Compound	Case	Functional	Remark	Result
a free-standing (111) film of 6 cation layers cut from polar orthorhombic (Pca21) HfO2	polar axis c, with 1 × (OH⁻ added on the positive face and H⁺ added on the negative face), doped with 2 La for Hf and 1 O vacancy per 45 Å² cell, dopants in the middle layers	r2SCAN+rVV10	not checked against measurements	mean effective co-ordination number of lanthanum 7.85; average nearest-neighbor bond length of La 2.451 angstrom; mean La Bader charge 2.14 e; smallest lanthanum–lanthanum spacing 3.49 angstrom; shortest La–V_O distance 3.36 angstrom; mean change of the bond vectors well away from the dopants 0.08 angstrom
aqueous conversion of [Hf(C2H3O2)2(H2O)4]²⁺ (dodecahedral, singlet, ligand bound by 4 carboxyl O) to [Hf(C2H3O2)(C2H4O2)(OH)(H2O)5]²⁺ (dodecahedral, singlet, ligand bound by 2 carboxyl O, protonated at carboxyl O)	balanced by liquid water; ligand, in any protonation state: acetate	ωB97M-V/SMD//B3LYP-D4 with 12 explicit outer waters and a learned potential's vibrations	not checked against measurements; unsure by about 10 kJ/mol	Gibbs energy change under standard-state conditions at 25 °C 16.0 kJ mol⁻¹
interstitial C near the interface of Si4O5N2 on Si(001)	0.7 Å into the Si from interface 2, bonded to 1 H + 3 Si at charge +2, bonded to 3 Si at charge -2	TASK	one site in one model; shallow levels aren't counted	Fermi-level-independent charge state within the band gap of Si 0.00 e
zircon-type HfSiO4	substitutional Sc impurity at the Hf site, in the growth that favours it most, with chemical potentials relative to the elements of -8.22 eV for Sc and -9.45 eV for Hf	r2SCAN with HSE06 band edges	not checked against measurements	defect formation energy at the valence band maximum (q = +1) 2.24 eV; defect formation energy at the valence band maximum (q = -1) 3.07 eV; defect formation energy at mid-gap -0.55 eV
monoclinic HfO2	defect pair of a substitutional Si impurity at the Hf site and a substitutional Si impurity at the Hf site, charge +1, C1 symmetry, local vibrational mode: the 2nd highest of 2, mainly a stretch of O-Si	DFT (r2SCAN)	-	fraction of the mode's kinetic energy on one O atom 1.66 Å from the defect Si atom 0.53; modal KE fraction on the defect Si with the smaller d_min(Si–O) 0.30; fraction of the mode's kinetic energy on one O atom 1.67 Å from the defect Si atom 0.03; fraction of the mode's kinetic energy on one O atom 1.71 Å from the defect Si atom 0.02
F-covered Ag(100) at a coverage of 0.8 F atoms/nm², starting from the clean surface	reaction 1/2 F2(g) → F(surface), 1.33 nm² cell	r2SCAN+rVV10	this method missed its lab check	mean energy of reaction for building up this coverage from zero -3.05 eV
the reaction RuCl2(CO)3* → RuCl(CO)3* + Cl* on Ru(0001) precovered with 3.9 CH3 per nm²	1.02 nm² cell	harmonic transition-state theory on optB88-vdW//rev-vdW-DF2	the same calculation in rev-vdW-DF2 missed its lab check on clean surfaces' barriers; may be too fast, as any rise to the separated fragments isn't counted	decadic logarithm of the reactive sticking coefficient at 300 °C in the absence of blocking by the layer 0.0
cassiterite (SnO2)	substitutional Re impurity at the Sn site, charge +2, spin 1/2, about D2h symmetry, nucleus: O with 3 Sn at 2.06 to 2.07 Å, 3.61 Å from the atom with the most spin, mean of 4 alike	hybrid DFT (HSE06)	-	isotropic hyperfine interaction with the oxygen-17 nucleus -0.98 MHz; ¹⁷O anisotropic HFCC A_aniso (A∥ = A_iso + 2A_aniso) -0.30 MHz; ¹⁷O quadrupole coupling constant 6.72 MHz; asymmetry parameter of the electric-field-gradient (EFG) tensor 0.07; Voronoi atomic spin population ρ 0.001 electrons